Computed values

Compound & Space group & Case & experiment & Functional & Remark & Result \\
\hline
NdGdO3 & P3m1, No. 156 & - & - & a learned potential, Reuss's bound at 300 K, on a structure that the potential relaxed and DFT didn't & - & bulk modulus in the Reuss approximation at room temperature computed with a machine-learned force field 127.8 GPa \\
K2SnI6 & I4/m & - & - & r2SCAN+rVV10 & - & lowest zone-center optical phonon frequency 13 cm^-1; highest zone-centre vibrational frequency including the LO shift 177 cm^-1 \\
SrTl2 & P63/mmc, No. 194 & - & - & r²SCAN & - & α_sol (flat surface) 38 %; quasi-static Q_LSPR (−ε_1/ε_2) at 532 nm 0.74; reflectivity R(λ = 532 nm) 69 %; visible light transmittance of a film 10 nm thick 18 %; polarization-dependent reflectance difference (532 nm) 5 points; ω_p,mid/ω_p,max (principal values) 1 \\
NaCaAs & P-62m, No. 189 & - & - & r²SCAN & - & magnetic moment 0.0 μB/atom \\
ICl3 & P-1, No. 2 & - & formation enthalpy -88.5 kJ/mol (298 K) & rev-vdW-DF2 & - & formation enthalpy -0.3 eV/atom \\
HfTi2 & P6/mmm, No. 191 & - & - & r²SCAN & - & maximum magnetic moment on an individual atom 0.71 Bohr magnetons; absolute value of the spin polarization at E_F 0.0 % \\
Cs2Ge2O5 & Cc & - & - & r²SCAN & - & magnetic moment 0.0 μB/atom \\
Ru3B5 & P-6m2, No. 187 & - & - & r²SCAN & - & phonon-limited resistivity along the most conductive direction at room temperature 10.81 μΩ cm; resistivity anisotropy ρ_max/ρ_min 2.30; electrical resistivity due to phonon scattering at 77 K, calculated with Ziman's formula and the r2SCAN functional 1.06 μΩ cm; temperature coefficient of resistivity (TCR) due to electron-phonon scattering at room temperature, calculated with r2SCAN 0.439 % per K; Drude relaxation time at room temperature (r2SCAN) 22.8 fs; plasma energy ħω_p (r2SCAN) 4.01 eV \\
PdSi3As4 & I-42m, No. 121 & - & - & r2SCAN+rVV10 & - & mass per unit volume 4.83 g/cm3; cohesive energy of the solid 3.94 eV/atom; D(E_F) 0.008 per eV per atom \\
Pa2Re3Al9 & Cmcm & - & - & r²SCAN & - & mass per unit volume 8.84 g/cm3; energy above the lowest-energy combination of other phases 17 meV atom⁻¹; cohesive energy of the solid 5.15 eV/atom; D(E_F) 0.32 per eV per atom \\
PdGeSe & P213, No. 198 & - & - & r2SCAN+rVV10 & - & mass per unit volume 7.72 g/cm3; energy above the lowest-energy combination of other phases 28 meV atom⁻¹; cohesive energy of the solid 4.16 eV/atom \\
InBO2 & R-3m, No. 166 & - & - & r²SCAN & - & computed Kane parameter E_p for the transition across the lowest direct bandgap 6.26 eV \\
Nb2CN & R-3m, No. 166 & - & - & r2SCAN+rVV10 & - & cell volume per atom 11 Å³ per atom \\
BaHSBr & P63mc, No. 186 & - & - & r2SCAN+rVV10 & - & max. k_t² 3.7 %; highest longitudinal piezoelectric charge constant 6.0 pC/N; maximum longitudinal piezoelectric stress coefficient 0.26 C/m2; largest g_33 over all crystal orientations 98.1 mV m/N; piezoelectric d coefficient for hydrostatic loading 12.8 pC/N; max. piezoelectric shear coefficient d_shear 7.9 pC/N \\
Zr3GeO8 & P-43m, No. 215 & - & - & HSE & - & computed minimum vertical gap between the valence and conduction bands 5.74 eV \\
Zr3TcOs2 & P-3m1, No. 164 & - & - & linear response in r2SCAN & - & electron-phonon mass enhancement parameter λ at the r2SCAN level 0.12 \\
RbBiTi2O6 & Amm2, No. 38 & - & - & LDA & - & clamped-ion dielectric permittivity ε(∞) 5.73; lowest zone-center optical phonon frequency 69 cm^-1; highest zone-centre vibrational frequency including the LO shift 888 cm^-1 \\
KSbSe2 & C2/c & - & - & r2SCAN+rVV10 & - & mass per unit volume 4.12 g/cm3; energy above the lowest-energy combination of other phases -15 meV atom⁻¹; cohesive energy of the solid 3.09 eV/atom \\
alpha-LiNH2 & I-4, No. 82 & - & - & r²SCAN & - & clamped-ion dielectric permittivity ε(∞) 2.60; lowest zone-center optical phonon frequency 119 cm^-1; highest zone-centre vibrational frequency including the LO shift 3507 cm^-1 \\
Pb3Zn17S17 & P3m1 & wavelength: 555, thickness: 200 & - & r2SCAN, for the best-conducting or the mean polarisation & above a zero of ε1 at 0.89 eV that is too damped to count & energy of the first plasmon for the polarisation of highest conductivity or averaged over polarisations 16.70 eV \\
CaCu5-type YFe5 & P6/mmm & - & - & r²SCAN & - & rms electron velocity at the Fermi level 3.51 10⁵ m/s; squared plasma energy (ħω_p)² of the majority spin channel less that of the minority channel 10.0 eV² \\
double perovskite Ba2MgMoO6 & - & - & - & r2SCAN+rVV10 & - & magnetic moment 0.0 μB/atom \\
Zr2N & I41/amd, No. 141 & - & - & r²SCAN & - & mass per unit volume 6.62 g/cm3; energy above the lowest-energy combination of other phases 5 meV atom⁻¹; cohesive energy of the solid 6.76 eV/atom; D(E_F) 0.42 per eV per atom \\
Be2W2BN5 & R3m, No. 160 & - & - & HSE & - & computed minimum vertical gap between the valence and conduction bands 2.35 eV \\